Computed values

| Compound | Space group | Case | Method | Magnetic moment [μB per atom] |
|---|---|---|---|---|
| rhombohedral LiNi | No. 166 | on the lattice of MgNi | GGA-PBEsol | 0.06 |
| B19 TiAu martensite | - | - | HSE | 0.66 |